First-principles data

Compound & Symmetry & Case & Method & ¹¹⁵In nuclear quadrupole coupling constant [MHz] & Voronoi spin population of the atom [electrons] \\
\hline
cubic indium(III) oxide & - & substitutional Mg impurity at the In site next to the In vacancy ($\mathrm{Mg_{In}}$–$\mathrm{V_{In}}$), charge 0, spin 1, on the In site with 6 O at a mean 2.18 Å and the In site with 6 O at a mean 2.19 Å, about C1 symmetry, nucleus: In with 5 O at 2.09 to 2.16 Å, 2.97 Å from the atom with the most spin & DD-PBE0 on HSE06 geometries & 324 & 0.001 \\
InGaZnO4 & P2/m & Al on Zn's site next to a vacancy of In, Ga and Zn ordered in rows, charge -1, spin 1/2, on the In site with 6 O at a mean 2.19 Å, about Cs symmetry, nucleus: In with 6 O at 2.10 to 2.28 Å, 2.22 Å from the atom with the most spin, mean of 2 alike & DD-PBE0 on HSE06 geometries & 154 & -0.005 \\